DFT results

Task: estimate the PET-OMat-S (machine-learned potential) result for Re₂WMoTe₈ [Pm] (remark: doubtful: it includes the strain energy of another functional's geometry).
Answer: energy of mixing from W3MoTe8 and Re3MoTe8 in the Pm structure -10.48 meV/atom